First-principles data

formula  space group  case  functional  result
tetragonal Al1 B1 P2  No. 115  -0.5% isotropic strain within the (001) plane  MS2  volume 16 Å³/atom
tetragonal Ge1 Ir3  No. 140  -  SevenNet-0 (machine-learned potential)  volume 15 Å³/atom
hexagonal B4 Y1 Zr1  No. 191  -  r²SCAN  volume 11 Å³/atom
orthorhombic Cd2 Hg1 Te4 Zn1  No. 25  -  HSE  formation energy -0.5 eV/atom